First-principles data

## YScV2O8 (I-4, #82)
PET-MAD-S 1.6 (machine-learned potential) results
volume: 11.1 Å³ per atom

## AgGeBi (P3m1, #156)
RPA@r2SCAN results
remark: doubtful: it includes the strain energy of another functional's geometry
formation energy: 0.34 eV per atom

## CsRb2AgF4 (Imm2, #44)
PBEsol results
remark: doubtful: the cell and its end members may not have kept one structure
energy of mixing from Cs3AgF4 and Rb3AgF4 in the Immm structure: 10.64 meV/atom

## CsK2Ag3Sb2 (R-3m, #166)
PBEsol results
remark: without LO-TO splitting
highest zone-center phonon: 206 cm⁻¹

## BaCdO2 (R-3m, #166)
r2SCAN results
electron effective mass: 0.30 electron masses

## β-zirconium monosilicide (Cmcm, #63)
PBEsol results
remark: without LO-TO splitting
highest zone-center phonon: 406 cm⁻¹

## InGaO3 (Cmc2_1, #36), uniaxial strain ∥ [100]: +0.75%
r2SCAN+D3(BJ) results
remark: without LO-TO splitting
highest zone-center phonon: 721 cm⁻¹

## Pt2PdB (Imma, #74)
r2SCAN results
lattice constant a: 5.536 Å
lattice constant b: 7.662 Å
lattice constant c: 5.106 Å
density: 15.56 g/cm³
mean distance to the nearest neighbour: 2.084 Å

## HfRuRhGa (F-43m), +4.5% biaxial strain in the (001) plane
PET-OMat-S (machine-learned potential) results
energy relative to the unstrained cell: 61.83 meV/atom
mean in-plane stress, positive in tension: 13.67 GPa

## Hf4PbGeAs6 (I-42m, #121)
HSE06 results
volume: 19.6 Å³ per atom

## Cu2CdSnSe3S (Cm)
PET-OMat-S (machine-learned potential) results
lowest optical phonon at the zone centre (negative if imaginary): 46.92 cm⁻¹

## Mg3Hf2TiIr3Ga3 (Imm2), +3.6% biaxial strain in the (001) plane, other dimensions held
r2SCAN results
remark: doubtful
static dielectric constant: 42.9

## Sr2CaSnTe2Se2 (P2/m, #10)
PBEsol results
calculated band gap: 1.57 eV

## Y2InN (R-3m, #166)
PBEsol results
remark: without LO-TO splitting
highest zone-center phonon: 376 cm⁻¹

## IO2F (iodine dioxide fluoride) (Cc, #9), biaxially strained by +1% in the (010) plane
HSE06+D3(BJ) results
remark: doubtful: it relaxed to a cell whose proportions differ from the given one's by over 8%; without LO-TO splitting
highest zone-center phonon: 922 cm⁻¹

## CdHg2Zn2S5 (I-4m2, #119)
MACE-MPA-0 (machine-learned potential) results
shear modulus (Hill average): 20.06 GPa
Young's modulus (Hill average): 53.81 GPa
elastic constant C11: 90.50 GPa
elastic constant C12: 27.75 GPa
elastic constant C13: 49.65 GPa
elastic constant C33: 74.68 GPa

## SrZrSi2O7 (C2, #5)
r2SCAN+D3(BJ) results
lowest optical phonon at the zone centre (negative if imaginary): 57.54 cm⁻¹
mean electronic relative permittivity: 3.192
long-wavelength refractive index (mean over directions): 1.786

## CsCaI3 (caesium calcium iodide) (Cmcm, #63)
r2SCAN results
volume: 44.8 Å³ per atom

## Sr2AlNbO6 (strontium aluminum niobate) (Fm-3m, #225), ε_biax = +2% in the (001) plane, all other strains zero
TASK results
calculated band gap: 3.81 eV

## Ta3N5 (tritantalum pentanitride) (Cmcm, #63), biaxially strained by +0.75% in the (010) plane
r2SCAN results
energy relative to the unstrained cell: 2.022 meV/atom
mean in-plane stress, positive in tension: 3.350 GPa

## In2Al2N3As (R3m, #160)
PBEsol results
density of states within about 0.2 eV of the Fermi level: 0.157 states/eV per atom

## YScIn2N4 (P-42m, #111)
PET-MAD-S 1.6 (machine-learned potential) results
transverse speed of sound in a polycrystal: 2.804 km/s
elastic Debye temperature: 372.2 K

## AgRhS2 (R-3m, #166)
HSE06 results
formation energy: -0.56 eV per atom

## LaAgCdAs2 (P3m1, #156)
optB88-vdW results
hole mass (harmonic mean over directions): 0.096 m_e